DFT results

compound	symmetry	system	method	remark	result
Mn at the Σ5 (001) twist grain boundary in bcc Mo	-	one solute atom per 0.99 nm²	r²SCAN	only its sign was checked against measurements	change in Griffith work of interfacial separation per solute atom (Rice-Wang, negative if embrittling), solute kept at the site where cleavage finds it -0.43 eV; change in ideal work of separation per area, solute remaining where cleavage leaves it -0.07 J m-2
TiBr2* dissociation to TiBr* and Br* on C54-phase TiSi2(131) with mixed Si/Ti termination (indexed with a < b < c)	-	-	harmonic transition-state theory on rev-vdW-DF2	this method missed its lab check on barriers; the saddle has no imaginary mode on a rigid slab	log10(k_f/s⁻¹) at 200 °C 2.6; log10(k_f/s⁻¹) at 300 °C 4.3; log10(k_f/s⁻¹) at 400 °C 5.6; log10 of the reverse rate constant in s⁻¹ at 300 °C, per site at unit coverages 10.6
reaction ScCp3(g) + 5/2 SiH2Cl2(g) → ScSi(s) + 3 CpH(g) + 3/2 SiHCl3(g) + 1/2 HCl(g)	-	-	RPBE//rev-vdW-DF2	this method missed its lab check, putting depositions too far uphill	reaction energy (electronic) 1.16 eV; Gibbs free energy of reaction at 200 °C and 1 bar partial pressure of each gas 0.14 eV; Gibbs free energy of reaction at 300 °C and 1 bar partial pressure of each gas -0.08 eV; Gibbs free energy of reaction at 400 °C and 1 bar partial pressure of each gas -0.30 eV
non-crystalline In–Ga–Zn oxide with [In]:[Ga]:[Zn] = 1:1:2	-	O atom (of a hydroxyl; neighbours Zn at 2.05 Å (which has 5 O), Zn at 2.06 Å (4 O), In at 2.37 Å (5 O); H at 0.966 Å; 0.97 Å from the defect) at interstitial H (charge +1; as a hydroxyl; nearest metals Zn at 2.5 Å, Zn at 2.6 Å, In at 2.8 Å, Zn at 2.8 Å and Zn at 2.9 Å), broadening of 1 eV, energy axis shifted so the ZnO peak matches experiment	r2SCAN with a full core hole	not checked against measurements; a learned potential made the glass	O K-edge XANES peak height (absolute cross section, peak 1 of 3) 1.05 Mb; σ_abs at O K-edge peak 2 of 3 1.03 Mb; σ_abs at the 3rd of 3 O K-edge peaks 0.38 Mb
CHf	Fm-3m, no. 225	vacancy-mediated Au diffusion, substituting for C, as a complex with a vacant C site	r²SCAN	not checked against measurements	solute–vacancy binding energy (positive = attractive) 0.15 eV
GaAs (110) surface, bare before adsorption, with 3.0 × 10¹⁴ Cl atoms/cm² adsorbed	-	reaction HCl(g) → Cl(surface) + 1/2 H2(g), simulation cell with a 1.35 nm² cross-section parallel to the surface	RPBE//r2SCAN+rVV10	r2SCAN+rVV10 missed its lab check on metals; a rebuilt layer, which a real surface needn't reach	mean ΔE_rxn from zero up to this coverage -0.66 eV
sapphire (Al2O3)	-	La-O pair (La_Al–O_i), charge +1, spin 1/2, about C1 symmetry, nucleus: O with 3 Al at 1.81 to 1.93 Å and 1 La at 2.16 Å, 2.4 Å from the atom with the most spin	HSE	-	principal component of A(¹⁷O) with the smallest absolute value -0.40 MHz; ¹⁷O principal hyperfine coupling constant (middle by magnitude) -0.52 MHz; ¹⁷O principal hyperfine coupling constant (largest in magnitude) -12.1 MHz; core contribution to the ¹⁷O Fermi contact term 2.81 MHz
C5H4C2H5 adsorbate layer on the rhodium (100) surface	-	1.82 nm² of surface per periodic cell	optB88-vdW//rev-vdW-DF2	not checked against measurements; a forced packing, past saturation; lies above a mixture of thinner and denser layers in rev-vdW-DF2	average formation energy per adsorbate at a coverage of 3.3 nm⁻², relative to gas-phase CH4 and H2 5.07 eV
amorphous Ga-Zn mixed oxide with a molar Ga-to-Zn ratio of 1:1	-	O atom (bonded to 2 Ga and 1 Zn; 3.53 Å from the defect) at interstitial H (charge +1; as a hydroxyl; nearest metals Ga at 2.4 Å, Zn at 2.6 Å, Zn at 2.6 Å, Ga at 2.6 Å and Zn at 2.7 Å)	r²SCAN	not checked against measurements; a learned potential made the glass; without the cell's charged background, about 0.2 eV higher per unit of positive charge; with the core hole its sign may differ	O 1s binding energy shift in the initial-state approximation, relative to the O mean in the pristine film -0.12 eV; initial-state O 1s core-level binding energy shift relative to the same atom in the defect-free structure 0.06 eV
transition state for aqueous cleavage of the Mo-O bond in the MoO2(OH)-OMoO2OH cluster model of MoO3 by OH⁻	-	6 further explicit waters, etchant at 1 mol/L, hydrolysis; at this point: Mo-O breaks	ωB97M-V/SMD//B3LYP-D4	-	Wiberg bond index of the Mo–O bond to the leaving group 0.07; IAO partial charge of the central Mo 1.89 e; intrinsic atomic orbital (IAO) charge of the departing oxygen -0.80 e
bare (101) surface of anatase TiO2	-	surface Ti atom (bonded to 6 O, and to O of the adsorbate; 1.4 Å below the adsorbate-free surface's top heavy atom) beside adsorbed atomic O, coverage = 0.86/nm2	HSE06 ΔSCF on r2SCAN+rVV10 geometries	its calibration, in a metal, may not carry over; less sure for a transition metal in a compound	E_B(Ti 2p3/2) (adsorbate-free surface E_vac = 0, calibrated to one experimental line) 463.84 eV
MoP	P-6m2	free-standing 0.84 nm thick (10-10) film, 6 atomic layers, unlike faces with the top one P-terminated, with 9.7 O atoms/nm² adsorbed in an ordered layer on the top face	RPBE on rescaled r2SCAN geometries	not checked against measurements	energy of adsorption per oxygen atom from 1/2 O2, negative when bound, neglecting zero-point vibrations -1.72 eV
cubic (B1) AlN with 4.17% cation-site Zn and 4.17% anion-site O substitution	-	fully relaxed, single Al46Zn2N46O2 SQS	r2SCAN+rVV10	-	effective coordination number of Al 6.0; mean bond distance of Al to its bonded neighbours 2.018 Å; effective coordination number of Zn 5.9; mean bond distance of Zn to its bonded neighbours 2.104 Å; effective coordination number of N 6.0; mean bond distance of N to its bonded neighbours 2.019 Å
H3PO4(aq) cleavage of Si-O in Si(C6H5)(OH)2-OSiH3, a model cluster for a low-k film or a monolayer of silane	-	3 extra explicit H2O, [etchant] = 1 M, associative alternative to the lowest pathway found	r2SCAN-D4/SMD//B3LYP-D4	this method missed its lab check	ΔG‡ at 25 °C (maximum rise in G from the reactants or any prior minimum) 74.9 kJ mol⁻¹
aqueous conversion of [Ce(C2H4O7P2)(H2O)4]⁻ (roughly pentagonal bipyramidal, doublet, ligand bound by 3 phosphoryl O, protonated at alcohol O) to [Ce(C2H5O7P2)(OH)(H2O)3]⁻ (octahedral, doublet, ligand bound by 2 phosphoryl O, protonated at alcohol O and phosphoryl O)	-	balanced by liquid water; ligand, in any protonation state: 1-hydroxyethane-1,1-diphosphonate	PBE0-D3(BJ)/SMD//B3LYP-D4 with no outer waters	not checked against measurements	ΔG°(25 °C) 4.9 kJ mol⁻¹
Ge(111) with a full monolayer of atomic H in atop positions	-	ordered monolayer of the alkene C8H8 (Ge-H* + R-CH=CH2 → Ge-CH2CH2R*, R = phenyl), grafting density 4.81 molecules/nm², 2 per simulation cell	rev-vdW-DF2	this kind of calculation missed its lab check	coating thickness t (highest atom of the surface before coating to highest atom of the monolayer, H ignored) 7.1 Å